compound	space group	case	theory	remark	surface energy per unit area [J m-2]
Be2Ru	P63/mmc	(10-10) surface, 7.5 Å film	LDA	doubtful: it includes the strain energy of another functional's geometry	3.45
V5Cr3	P4/mmm	(110) surface, 6.1 Å film	HSE12s	doubtful: it includes the strain energy of another functional's geometry	3.19